Computed values

HSE06 gives rhombohedral Zr6CI12 in R-3, no. 148 a theoretical energy gap of 0.65 eV. HSE06 predicts that CuAlGeS4 in I-4 has a theoretical energy gap of 2.92 eV. DD-r2SCANH with spin-orbit coupling predicts that orthorhombic ZnBe2S3 in Fdd2, no. 43 has a theoretical energy gap of 4.70 eV. DD-r2SCANH with spin-orbit coupling gives orthorhombic Rb2Pd3S4 in Fmmm, no. 69 a theoretical energy gap of 2.40 eV. DD-r2SCANH with spin-orbit coupling gives monoclinic YMoN3 in C2/c, no. 15 a theoretical energy gap of 3.18 eV. DD-RSH-CAM with spin-orbit coupling gives rhombohedral Sr6CdZr(BO3)6 in R-3, no. 148 a theoretical energy gap of 7.96 eV. HSE06 gives monoclinic Zn2SnSiN4 in Pc, no. 7 a theoretical energy gap of 2.89 eV. DD-RSH-CAM with spin-orbit coupling gives chalcopyrite BeSiAs2 in I-42d a theoretical energy gap of 1.57 eV. HSE06 predicts that trigonal Ag2CrO2 in P-3m1, no. 164 has a theoretical energy gap of 0.00 eV. HSE06 gives GeO in P212121 a theoretical energy gap of 1.47 eV. HSE06+D3 predicts that CuZnAuSiTe4 in I-4 has a theoretical energy gap of 0.92 eV. HSE06 predicts that alpha-barium aluminum pentafluoride has a theoretical energy gap of 10.01 eV. r2SCANh predicts that orthorhombic La4Ga6O15 in Ima2, no. 46 has a theoretical energy gap of 4.58 eV. HSE06 predicts that Ho3AlS6 in Cmc21 (remark: 4f levels left out) has a theoretical energy gap of 3.18 eV. HSE06 gives tetragonal tribarium silicate (Ba3SiO5) in I4/mcm, no. 140 a theoretical energy gap of 4.99 eV. HSE06 predicts that orthorhombic CaTi5O11 in Pnma, no. 62 has a theoretical energy gap of 4.27 eV.